formula  case  method  work function [eV]
L10 FePt (110)  thickness t = 9.5 Å  PBEsol  5.0